{"formula": "Ir4Pt", "sg": "#71", "xc": "r2SCAN", "iridium 5d density of states at the Fermi energy per eV per iridium atom": 0.95, "platinum 5d density of states at the Fermi energy per eV per platinum atom": 0.85}
{"formula": "Rb3Mn2S4", "sg": "#15", "xc": "r²SCAN+rVV10", "manganese 3d density of states at the Fermi energy per eV per manganese atom": 0.58, "sulfur 3p density of states at the Fermi energy per eV per sulfur atom": 0.50}